We ran r2SCAN+rVV10 on Ca₃GeSe₂S₂ (space group Cmc2₁, No. 36) and found that its calculated bandgap is 1.3 eV.
We ran DD-r2SCANH with spin-orbit coupling on Ag2Ga2Te3Se (space group C2) and found that its calculated bandgap is 1.2 eV.
We ran r²SCAN on Ti₄Au₄C₃ (space group P4/mmm, No. 123) and found that its calculated bandgap is 0.0 eV.
We ran HSE on CrO₂ (space group Pbca, No. 61) and found that its calculated bandgap is 0.4 eV.
We ran r2SCAN+rVV10 on GaAlN₂ (space group P3m1, No. 156) and found that its calculated bandgap is 3.4 eV.
We ran HSE on Ba2SrBeO4 (space group P21/m) and found that its calculated bandgap is 3.8 eV.
When Ca2PdO3 (space group Immm) is calculated with r²SCAN, the calculated bandgap is 0.5 eV.
We ran r2SCANh on AgIn(SO4)2 (space group C2/m) and found that its calculated bandgap is 4.0 eV.
We ran HSE06+D3 on LuAl3S6 (space group R3m) and found that its calculated bandgap is 2.5 eV.
When Ba₈Sb₂Se₅ (space group I4/mmm, No. 139) is calculated with HSE06+D3, the calculated bandgap is 0.0 eV.
When VP₂O₇ (space group P2₁, No. 4) is calculated with r2SCAN+U, the calculated bandgap is 1.1 eV.
We ran HSE on NaLi₂SF (space group P3m1, No. 156) and found that its calculated bandgap is 4.1 eV.
We ran r²SCAN on Sr₃AcMnFeTi₂O₁₂ (space group I4₁/amd, No. 141) and found that its calculated bandgap is 1.5 eV.
We ran r²SCAN on MgBeAl₂Si₂N₆ (space group P1, No. 1) and found that its calculated bandgap is 5.2 eV.
We ran DD-r2SCANH with spin-orbit coupling on Mg₄W₃TeO₁₆ (space group P2, No. 3) and found that its calculated bandgap is 5.6 eV.
We ran HSE on Zn₂GeTe₄ (space group I4̄, No. 82) and found that its calculated bandgap is 1.0 eV.